| Compound | Symmetry | Theory | Result |
|---|---|---|---|
| AlSnGeSb | R3m | r2SCAN+rVV10 | ρ_calc 4.90 g/cm³; ΔE vs. competing phases 34 meV atom⁻¹; energy of cohesion 3.60 eV per atom |
| Gd3RuN4 | Pmmm | r²SCAN | ρ_calc 9.25 g/cm³; ΔE vs. competing phases 20 meV atom⁻¹; energy of cohesion 6.00 eV per atom; total density of states (TDOS) at E_F 0.30 per eV per atom |